Simulation summary

Formula, Case, Theory, Remark, "Mean distance from P to 4 P neighbours (for the defect's P, 64-site cell, one k-point) [Å]", "Mean distance from Mg to 3 P neighbours (for the defect's Mg, 64-site cell, one k-point) [Å]", Net spin moment [μB]
zinc-blende InP, "Mg_{In}-P_{In} pair, charge +1, Cs symmetry", r2SCAN, further local modes may be missing, 2.259, 2.514, 0